AgHg2AlS4 (I-42m), (100) surface, 14.4 Å film; DFT (r2SCAN); γ$_{surf}$: 0.39 J/m2
hexagonal Ti$_4$SiC$_2$S (P$\bar{6}$m2), neutral V$_{\mathrm{Si}}$ center, supercell size: 32 atoms, reference: pure elements; r²SCAN-L (remark: doubtful: it includes the strain energy of another functional's geometry); formation energy: 1.75 eV
Ta3SiGe4 (P-43m); SCAN (remark: doubtful: it includes the strain energy of another functional's geometry); E$_{mix}$ (ref. SiGe and TaGe, both F$\bar{4}$3m): 111.2 meV/atom
tetragonal NpSbSe (P4/nmm), neutral Sb$_{\mathrm{i}}$ center, calculated in a cell of 24 atoms; hybrid DFT (HSE06); density of electronic states g(E) within roughly 0.4 eV on either side of the Fermi level: 0.218 states/eV per atom; spin polarization P close to the Fermi level: 11.64 %; net spin magnetisation per cell: 31.06 μ_B; largest on-site spin moment: 3.686 μ_B
tetragonal La-Zn-Al compound La$_3$Zn$_2$Al (P4/mmm), (1 1 0) surface, t$_{film}$ = 13.0 Å; r²SCAN+SOC; density of electronic states g(E) within roughly 0.2 eV on either side of the Fermi level: 0.796 states/eV per atom
HfRuPdGa (I-4m2); DFT (PBEsol); lowest optical-branch frequency at the BZ center (negative for an imaginary mode): 133.3 1/cm
trigonal Zn$_2$HgSSe$_2$ (P3m1), Li$_{\mathrm{Hg}}$ center, 1 out of 4; hybrid DFT (HSE06) (remark: doubtful: it includes the strain energy of another functional's geometry); substitution energy E$_{sub}$: -1.09 eV
orthorhombic SnCdCu$_2$S$_2$Se$_2$ (Fmm2), Te$_{\mathrm{Se}}$ center, 1 out of 8; hybrid DFT (HSE06) (remark: doubtful); calculated widest band gap in the vicinity of the Fermi level: 0.838 eV
Mg4Hf2Ti2P3N5 (P1); DFT (PBEsol); volume per atom: 14.3 Å^3/atom
Hf4C2SbAs (P-6m2), (11-20) surface, 8.4 Å film; r²SCAN+D3(BJ)-ATM; density of electronic states g(E) within roughly 0.2 eV on either side of the Fermi level: 0.352 states/eV per atom
YZnGe (P63/mmc), Ga substituting for Zn, 1 in 12; DFT (r2SCAN); lattice parameter a: 4.185 Å; lattice parameter c: 15.95 Å; ⟨d$_{NN}$⟩ (dopant site, 3-fold coordination): 2.488 Å; volume change per atom: 0.118 %
ScNi6Si6 (P-31m), Cu substituting for Ni, 1 in 18; DFT (PBEsol); substitution energy E$_{sub}$: 0.94 eV
hexagonal Zr$_5$Ge$_3$O (P6$_3$/mcm), neutral V$_{\mathrm{O}}$ center, supercell size: 36 atoms, reference: pure elements; hybrid DFT (HSE06) (remark: doubtful: it includes the strain energy of another functional's geometry); formation energy: 4.93 eV
triclinic Pd-Au-Al compound Pd$_2$Au$_8$Al (P$\bar{1}$); DFT (r2SCAN); density of electronic states g(E) within roughly 0.4 eV on either side of the Fermi level: 0.340 states/eV per atom
Ta-Rh compound TaRh$_3$, film with its surfaces parallel to the (0001) planes, t ≈ 11 Å, outermost Rh atoms replaced with Co; DFT (PBEsol); calculated band gap: 0.00 eV
Cu2CrSe4 (I-42m), sheet, 2 layers; HLE17; CBM depth below vacuum: 6.43 eV